Computed values

DD-PBE0 run on interstitial H in a non-crystalline In-Si-Zn mixed oxide (In:Si:Zn = 3:1:2 by moles of metal), Fermi level at the conduction band minimum, against ½H2 (remark: a learned potential made the glass; not checked against measurements) finished: std. dev. over samples of E_f at the most stable site, charge +1 = 0.11 eV, standard deviation across samples of the formation energy at the most stable site in charge state -1 (hydride only for charge -1) = 0.25 eV